LuCuSnS3 (space group P21/m, no. 11) | DFT-PBEsol | hole conductivity effective mass (directional harmonic mean): 0.620 m₀
Mg2Cd2SeS3 (space group P1) | PBEsol+D3(BJ) | me*: 0.17 m₀
KGaSe2 (space group I-42d) | DFT (LDA) (remark: without LO-TO splitting) | maximum zone-center phonon frequency (no LO-TO splitting): 266 1/cm
CsTlZrF6 (space group P312) | SCAN0 | calculated direct gap Eg,dir: 7.426 eV
MoPt3 (space group Pmmn, no. 59) | DFT-r2SCAN | enthalpy of formation: -0.30 eV atom⁻¹
AgCuCo2O4 (space group P-6m2) | DFT-r2SCAN (remark: without LO-TO splitting) | maximum zone-center phonon frequency (no LO-TO splitting): 732 1/cm
Cd2ZnTe3 (space group Cmc21, no. 36) | Stillinger-Weber (force field) | volume: 32.0 Å³/atom
2H-carborundum (space group P63mc, no. 186), -1.5% biaxial strain in the (11-20) plane | DFT-HSE06 | calculated band-gap energy: 3.13 eV; vs experiment: unstrained SiC (2H, P63mc): band gap = 3.2 eV
LiZn2ScSe4 (space group I-42m, no. 121) | DFT-HSE06 | calculated band-gap energy: 3.16 eV
Zr3N (space group P6322) | DFT-HSE06 | enthalpy of formation: -1.03 eV atom⁻¹
LiAg3O2 (space group Pn-3m, no. 224) | DFT-HSE06 | mean density of states in a window of roughly ±0.4 eV centred on EF: 0.346 states/eV per atom
In4GaAlNP5 (space group Cm) | DFT-HSE06 (remark: doubtful: it includes the strain energy of another functional's geometry) | mixing enthalpy with respect to Cm In5AlNP5 and Cm Ga5AlNP5: 55.74 meV/atom
ordered In0.5Al0.5N (space group I-42d, no. 122), -1% uniaxial strain along [001] | DFT-r2SCAN | average transverse strain: 0.366 %
LuBiO4 (space group C2/c, no. 15) | SevenNet-l3i5 (machine-learned potential) | GH: 50.53 GPa | Young's modulus (Voigt–Reuss–Hill average): 132.1 GPa | Poisson's ratio (Voigt–Reuss–Hill average): 0.307 | longitudinal wave velocity of the polycrystalline aggregate: 4.364 km/s | transverse sound velocity vt of the polycrystalline aggregate: 2.304 km/s | Debye temperature (elastic): 325.9 K
LaCu2InO4 (space group P-3m1, no. 164), -1.5% biaxial strain in the (0001) plane | DFT-PBEsol | lowest zone-center optical phonon frequency (negative if imaginary): 30.16 1/cm
FeNiSi2 (space group P4/mmm, no. 123) | RPA@PBEsol (remark: doubtful: it includes the strain energy of another functional's geometry) | enthalpy of formation: -0.20 eV atom⁻¹
delafossite PtCoO2, +2.4% biaxial strain in the (0001) plane, other dimensions held | v2-sregTM (remark: doubtful: the average over energy may be far from the value at the Fermi level itself, and can even change the other way) | mean density of states in a window of roughly ±0.2 eV centred on EF: 0.125 states/eV per atom
Ta3CrMo2Co3Pt3 (space group P-1, no. 2) | DFT-r2SCAN (remark: doubtful) | Poisson's ratio (Voigt–Reuss–Hill average): 0.298 | longitudinal wave velocity of the polycrystalline aggregate: 4.778 km/s | transverse sound velocity vt of the polycrystalline aggregate: 2.564 km/s | Debye temperature (elastic): 348.9 K
CrB-type nickel monoboride | rSCAN | mean density of states in a window of roughly ±0.2 eV centred on EF: 0.272 states/eV per atom | average electron speed at the Fermi level: 4.802 10⁵ m/s
LiHfPtAl (space group F-43m, no. 216) | r²SCAN+rVV10 | hole conductivity effective mass (directional harmonic mean): 0.697 m₀
Y4Se5S (space group P-1) | TPSSh | calculated band-gap energy: 1.81 eV
Ba2AuCu (space group R3m), +2.4% uniaxial strain along [1-100], other dimensions held | DFT-r2SCAN | mean density of states in a window of roughly ±0.2 eV centred on EF: 0.641 states/eV per atom | average electron speed at the Fermi level: 3.608 10⁵ m/s | strain energy: 3.083 meV/atom | uniaxial stress σ (positive in tension): 1.053 GPa
Nb2TiSiC4 (space group P3m1, no. 156) | DFT-HSE06 (remark: doubtful: the k-mesh, or the interpolation on it, may be too coarse) | mean density of states in a window of roughly ±0.2 eV centred on EF: 0.345 states/eV per atom
SnZrCl6 (space group R-3, no. 148) | DFT-PBEsol | bulk modulus K: 17 GPa